We ran an optimally tuned hybrid (PBE-based, with a spin-orbit correction) on AlTe in P6₃/mmc and found that its calculated Eg^dir − Eg (optimally tuned hybrid) is 1.08 eV.
When OsNi₃₀Si₉ in I4/m is calculated with DFT (r2SCAN), the E_form is -0.36 eV per atom.
We ran hybrid DFT (HSE06) on RuMg₂O₄ in P4₁22 and found that its calculated band-gap energy is 1.12 eV.
We ran DFT (r2SCAN) on In₃ZnPd₃Rh in R3̄m and found that its average volume per atom is 16.4 Å³ per atom.
We ran DFT (r2SCAN) on Ru₈ThNd₇O₂₄ in Pm and found that its bulk modulus K is 203 GPa.
When TiYLaO₅ in P2₁/m is calculated with DFT (r2SCAN), the E_form is -3.70 eV per atom.
We ran HSEsol on NaGeSi12C12H9 in P1 and found that its E_form is -0.22 eV per atom.
We ran r²SCAN+rVV10 on MgLi₂Br₄ in I4/mmm and found that its magnetization M is 0.00 μ_B/atom.
We ran DFT (r2SCAN) on InP2O2N3 in P21/c and found that its average volume per atom is 10.9 Å³ per atom.
We ran DFT (r2SCAN) on In2Cr3O12 in Pbcn and found that its E_form is -1.79 eV per atom.
We ran DFT (r2SCAN) on Nb₅Ge₄ in P6₃/mcm and found that its crystallographic density Dx is 8.44 g cm⁻³, its energy relative to competing phases is 40 meV per atom, its atomization energy per atom is 5.76 eV per atom and its electronic DOS g(EF) is 0.53 per eV per atom.
When NiCo₄MnMgYb₂ in Imma is calculated with DFT (r2SCAN), the E_form is -0.08 eV per atom.
We ran LDA against the same mixture relaxed again on HfZnO₃ in R3̄c (compare: mixture) and found that its E(compound) − E(competing-phase mixture) in DFT-LDA is 105 meV per atom.
We ran r²SCAN+U on clinopyroxene CoGeO₃ and found that its E_form is -1.67 eV per atom.
We ran DFT (r2SCAN) on Be₂Zn₂MgTe₅ in I4̄m2 and found that its magnetization M is 0.00 μ_B/atom.
When β-CdC₂O₄ is calculated with r²SCAN+rVV10, the crystallographic density Dx is 4.16 g cm⁻³, the energy relative to competing phases is 88 meV per atom and the atomization energy per atom is 5.33 eV per atom.